r²SCAN predicts that Ba2Mg16Ag [R3m] has a 5p orbital population per Ba atom (occupied states) of 6.0, an occupied Ba 5p band center relative to the Fermi level of -13.77 eV, a 4d orbital population per Ag atom (occupied states) of 9.9 and an occupied Ag 4d band center relative to the Fermi level of -4.74 eV. r2SCAN+rVV10 predicts that monoclinic C8H17N3O4 [P21] has a 2p orbital population per C atom (occupied states) of 2.6, a centre of gravity of the occupied C 2p states with respect to the top of the valence band of -4.95 eV, a 1s orbital population per H atom (occupied states) of 0.6, a centre of gravity of the occupied H 1s states with respect to the top of the valence band of -5.20 eV, a 2p orbital population per O atom (occupied states) of 4.7 and a centre of gravity of the occupied O 2p states with respect to the top of the valence band of -3.41 eV. r²SCAN gives hexagonal ZnLaGe [P63/mmc] a 5d orbital population per La atom (occupied states) of 2.3, an occupied La 5d band center relative to the Fermi level of -2.11 eV, a 4f orbital population per La atom (occupied states) of 0.1, an occupied La 4f band center relative to the Fermi level of -1.73 eV, a 3d orbital population per Zn atom (occupied states) of 9.9 and an occupied Zn 3d band center relative to the Fermi level of -7.49 eV. r²SCAN gives cubic Zn3NiSc [Pm-3m] a 3d orbital population per Sc atom (occupied states) of 2.3, an occupied Sc 3d band center relative to the Fermi level of -1.78 eV, a 3d orbital population per Ni atom (occupied states) of 9.0, an occupied Ni 3d band center relative to the Fermi level of -1.69 eV, a 3d orbital population per Zn atom (occupied states) of 10 and an occupied Zn 3d band center relative to the Fermi level of -7.23 eV. r²SCAN predicts that orthorhombic Ir3HfSc2Ge3 [Amm2] has a 3d orbital population per Sc atom (occupied states) of 1.9, an occupied Sc 3d band center relative to the Fermi level of -2.49 eV, a 5d orbital population per Hf atom (occupied states) of 3.0, an occupied Hf 5d band center relative to the Fermi level of -3.01 eV, a 5d orbital population per Ir atom (occupied states) of 8.0 and an occupied Ir 5d band center relative to the Fermi level of -3.28 eV. r2SCAN+rVV10 predicts that monoclinic Bi2AcCs3Te6 [C2/m] has a 5f orbital population per Ac atom (occupied states) of 0.4, a centre of gravity of the occupied Ac 5f states with respect to the top of the valence band of -2.31 eV, a 5s orbital population per Te atom (occupied states) of 1.8, a centre of gravity of the occupied Te 5s states with respect to the top of the valence band of -9.58 eV, a 5p orbital population per Te atom (occupied states) of 4.7 and a centre of gravity of the occupied Te 5p states with respect to the top of the valence band of -1.02 eV. r²SCAN predicts that BaTcF6 [R-3] has a 5p orbital population per Ba atom (occupied states) of 6.0, a centre of gravity of the occupied Ba 5p states with respect to the top of the valence band of -10.78 eV, a 4d orbital population per Tc atom (occupied states) of 4.5, a centre of gravity of the occupied Tc 4d states with respect to the top of the valence band of -3.24 eV, a 2p orbital population per F atom (occupied states) of 5.6 and a centre of gravity of the occupied F 2p states with respect to the top of the valence band of -4.01 eV. r2SCAN+rVV10 gives monoclinic C11H13NO [P21] a 2p orbital population per N atom (occupied states) of 3.3 and a centre of gravity of the occupied N 2p states with respect to the top of the valence band of -4.40 eV. r2SCAN+rVV10 predicts that Rb2Sc2As2O [I4/mmm] has a 4p orbital population per As atom (occupied states) of 4.4, a centre of gravity of the occupied As 4p states with respect to the top of the valence band of -1.48 eV, a 2p orbital population per O atom (occupied states) of 5.0 and a centre of gravity of the occupied O 2p states with respect to the top of the valence band of -4.64 eV. r²SCAN gives KEu(SeO4)2 [P-1] a 4p orbital population per Se atom (occupied states) of 1.4, a centre of gravity of the occupied Se 4p states with respect to the top of the valence band of -5.22 eV, a 2p orbital population per O atom (occupied states) of 4.8 and a centre of gravity of the occupied O 2p states with respect to the top of the valence band of -2.05 eV. r²SCAN gives monoclinic Au5Rb2Cs5 [C2/m] a 5p orbital population per Cs atom (occupied states) of 6.0, an occupied Cs 5p band center relative to the Fermi level of -10.65 eV, a 4p orbital population per Rb atom (occupied states) of 6.0, an occupied Rb 4p band center relative to the Fermi level of -13.19 eV, a 5d orbital population per Au atom (occupied states) of 9.9 and an occupied Au 5d band center relative to the Fermi level of -4.15 eV. r²SCAN gives orthorhombic Ga4PdNiEu2 [Amm2] a 4d orbital population per Pd atom (occupied states) of 9.2, an occupied Pd 4d band center relative to the Fermi level of -3.70 eV, a 4s orbital population per Ga atom (occupied states) of 1.1, an occupied Ga 4s band center relative to the Fermi level of -6.45 eV, a 4p orbital population per Ga atom (occupied states) of 2.1 and an occupied Ga 4p band center relative to the Fermi level of -2.79 eV. r²SCAN predicts that monoclinic RhSe3O9 [Cc] has a 4d orbital population per Rh atom (occupied states) of 6.9, a centre of gravity of the occupied Rh 4d states with respect to the top of the valence band of -3.19 eV, a 4p orbital population per Se atom (occupied states) of 1.8, a centre of gravity of the occupied Se 4p states with respect to the top of the valence band of -5.71 eV, a 2p orbital population per O atom (occupied states) of 4.7 and a centre of gravity of the occupied O 2p states with respect to the top of the valence band of -3.39 eV. r2SCAN+rVV10 predicts that RbGdMgSe3 [Cmcm] has a 4p orbital population per Rb atom (occupied states) of 6.0, a centre of gravity of the occupied Rb 4p states with respect to the top of the valence band of -10.23 eV, a 5d orbital population per Gd atom (occupied states) of 1.8, a 4f orbital population per Gd atom (occupied states) of 7.1, a centre of gravity of the occupied Gd 4f states with respect to the top of the valence band of -4.27 eV and a 4p orbital population per Se atom (occupied states) of 5.0. r²SCAN gives orthorhombic Co5Ca2C4 [Fmmm] a 3d orbital population per Co atom (occupied states) of 7.7, an occupied Co 3d band center relative to the Fermi level of -2.71 eV, a 2p orbital population per C atom (occupied states) of 3.5 and an occupied C 2p band center relative to the Fermi level of -5.15 eV. r2SCAN+U gives EuUO3 [Pnma] a 5d orbital population per Eu atom (occupied states) of 0.8, a centre of gravity of the occupied Eu 5d states with respect to the top of the valence band of -5.27 eV, a 4f orbital population per Eu atom (occupied states) of 6.9, a centre of gravity of the occupied Eu 4f states with respect to the top of the valence band of -0.11 eV, a 6d orbital population per U atom (occupied states) of 1.4 and a centre of gravity of the occupied U 6d states with respect to the top of the valence band of -5.91 eV.